Simulation summary

AgCoTe4 [P2/m], at 1.5 GPa by LDA => electronic DOS in a window of about ±0.2 eV centered on the Fermi energy 0.510 states/eV per atom
AlPd6Mo [P4/mmm] by rev-vdW-DF2 => electronic DOS in a window of about ±0.2 eV centered on the Fermi energy 0.687 states/eV per atom, spin polarization near the Fermi level 22.57 %, maximum local spin moment 0.558 μ_B
MoTaC2 [R3m] by r²SCAN => electronic DOS in a window of about ±0.2 eV centered on the Fermi energy 0.379 states/eV per atom, mean magnitude of the group velocity on the Fermi surface 5.080 10⁵ m/s, Drude plasma energy ħω_p averaged over directions 5.046 eV, basal-plane Drude plasma energy ħω_p 4.539 eV, intraband plasma energy for polarisation parallel to the c axis 5.931 eV, direction-averaged ρλ 10.57 10⁻¹⁶ Ω m²
PtCuAgSb [F-43m] by r²SCAN => electronic DOS in a window of about ±0.2 eV centered on the Fermi energy 0.305 states/eV per atom, mean magnitude of the group velocity on the Fermi surface 7.233 10⁵ m/s
Al3Ni2Pd [P4/mmm] by PBEsol => electronic DOS in a window of about ±0.2 eV centered on the Fermi energy 0.388 states/eV per atom, Drude plasma energy ħω_p averaged over directions 6.974 eV, basal-plane Drude plasma energy ħω_p 7.178 eV, intraband plasma energy for polarisation parallel to the c axis 6.548 eV, direction-averaged ρλ 8.063 10⁻¹⁶ Ω m², bulk resistivity × MFP, basal plane 7.485 10⁻¹⁶ Ω m²
Pd6MoMg [P4/mmm] by SG4 => electronic DOS in a window of about ±0.2 eV centered on the Fermi energy 0.507 states/eV per atom
Co2TaTiSi2 [Amm2], -3.6% biaxial strain in the (010) plane by rev-vdW-DF2 => electronic DOS in a window of about ±0.2 eV centered on the Fermi energy 0.899 states/eV per atom, energy difference ΔE with respect to the unstrained lattice 8.194 meV per atom, average in-plane stress (σ_xx + σ_yy)/2 (tensile > 0) -0.718 GPa
GaNb [Cmcm] by r²SCAN => electronic DOS in a window of about ±0.2 eV centered on the Fermi energy 0.248 states/eV per atom, mean magnitude of the group velocity on the Fermi surface 4.596 10⁵ m/s
Al3Mg [Pm-3m] by PBEsol+SOC => electronic DOS in a window of about ±0.2 eV centered on the Fermi energy 0.343 states/eV per atom
PtCoO2 [R-3m], +3% biaxial strain in the (10-10) plane by optB88-vdW (remark: doubtful: the average over energy may be far from the value at the Fermi level itself, and can even change the other way) => electronic DOS in a window of about ±0.2 eV centered on the Fermi energy 0.302 states/eV per atom
AlGaCa2 [R3m], on the lattice of Ba2GaAl by HSE06+D3(BJ) => electronic DOS in a window of about ±0.2 eV centered on the Fermi energy 0.314 states/eV per atom, mean magnitude of the group velocity on the Fermi surface 4.560 10⁵ m/s
Ni3Nb2Mg [P4/mmm], on the lattice of MgNb2Ir3 by PBEsol => electronic DOS in a window of about ±0.2 eV centered on the Fermi energy 1.030 states/eV per atom